Calculations on L11 CuPt (at p = 6 GPa) with DFT (PBEsol) yield a volume strain εV of -2.432 %.

With MEAM (force field), we obtain for Co₃Fe (P4/mmm, No. 123) (+1% biaxial strain parallel to (100)) an average volume per atom of 11.4 Å³ per atom.